With HSE06, we obtain for an As atom occupying a N lattice site in wurtzite GaN a shortest As–Ga separation, defect charge +1 of 2.28 Å, a distance of the As atom from the lattice site, charge +1 of 0.10 Å, a shortest As–Ga separation, defect charge 0 of 2.25 Å and a distance of the As atom from the lattice site, charge 0 of 0.06 Å.